DFT results

AlCuTm<sub>2</sub>(212) (P4/mmm)
functional: DFT (r2SCAN)
work function: 3.28 eV

Co<sub>5</sub>Ir<sub>2</sub>(112) (C2/m)
functional: DFT (r2SCAN)
work function: 5.18 eV

Cr3Si-type Mo<sub>3</sub>Os(110)
functional: DFT (r2SCAN)
work function: 4.36 eV

Au<sub>2</sub>PdZr(101) (Pmmn)
functional: DFT (r2SCAN)
work function: 4.81 eV

Ge<sub>3</sub>HfMnV<sub>2</sub>Zr<sub>2</sub>(001) (Pmmn)
functional: DFT (r2SCAN)
work function: 3.01 eV

Zr7W2Ge2C8 (P63/mmc), (0001) surface
functional: DFT (LDA)
work function: 5.65 eV

Ru<sub>3</sub>Si(110) (P4/mmm)
functional: DFT (r2SCAN)
work function: 4.93 eV

La<sub>6</sub>Rh<sub>5</sub>(11-20) (P-31m)
functional: DFT (LDA)
work function: 2.52 eV

Ti2FePd (Fm-3m), (111) surface
functional: DFT (r2SCAN)
work function: 3.78 eV

C<sub>3</sub>V<sub>2</sub>W(001) (Immm)
functional: DFT (r2SCAN)
work function: 4.24 eV

Ti2BN (P63/mmc), (10-18) surface
functional: DFT (r2SCAN)
work function: 3.61 eV

GeNiZr<sub>4</sub>(103) (I422), non-spin-polarized
functional: DFT-PBEsol
work function: 3.79 eV

B20 RhSi (P213), (201) surface
functional: DFT (r2SCAN)
work function: 4.89 eV

Al<sub>2</sub>SiTi(113) (P4<sub>2</sub>/mmc)
functional: DFT (r2SCAN)
work function: 4.11 eV

N<sub>6</sub>Ta<sub>5</sub>(10-1) (C2/m)
functional: DFT (r2SCAN)
work function: 3.03 eV

CuMg<sub>2</sub>MnNi<sub>2</sub>(021) (Cmcm)
functional: DFT (r2SCAN)
work function: 3.63 eV

Ti4N3 (Cmmm), (021) surface
functional: DFT (r2SCAN)
work function: 3.00 eV

tungsten triboride(10-10) (P-3m1)
functional: DFT (r2SCAN)
work function: 4.96 eV

SnTe<sub>3</sub>(111) (P4/nmm)
functional: DFT (r2SCAN)
work function: 4.77 eV

GeLaPd<sub>2</sub>(201) (Pnma)
functional: DFT (r2SCAN)
work function: 3.65 eV

Hf3Ge2As4 (Pnma), (110) surface
functional: r2SCAN+rVV10
work function: 4.27 eV

Li2CuP (P63/mmc), (0001) surface
functional: DFT (r2SCAN)
work function: 1.62 eV

C<sub>4</sub>Ga<sub>3</sub>Ta<sub>2</sub>Ti<sub>4</sub>(0001) (P-6m2)
functional: DFT (r2SCAN)
work function: 4.18 eV

Hf<sub>4</sub>N<sub>4</sub>Ta(310) (I4/m)
functional: DFT (r2SCAN)
work function: 2.74 eV

RhEr2Si2B(134) surface (Fddd, #70)
functional: r2SCAN+rVV10
work function: 4.04 eV

GeHf<sub>3</sub>Si<sub>5</sub>(101) (F222)
functional: DFT (r2SCAN)
work function: 4.84 eV

CaB2C2 (P4/mbm), (101) surface
functional: DFT (r2SCAN)
work function: 3.26 eV

N<sub>5</sub>NaNb<sub>2</sub>Ti<sub>2</sub>(010) (C2/m)
functional: DFT (r2SCAN)
work function: 2.37 eV

pyrite-type NiAs2 (Pa-3), (100) surface, no spin
functional: DFT (LDA)
work function: 4.92 eV

tetragonal spinel CuO<sub>4</sub>Rh<sub>2</sub>(001)
functional: DFT (r2SCAN)
work function: 4.73 eV

NiTe<sub>3</sub>(0001) (P-3m1), non-spin-polarized
functional: r2SCAN+rVV10
work function: 4.73 eV

ScNbFeAl3 (R-3m), (11-20) surface
functional: DFT (r2SCAN)
work function: 4.21 eV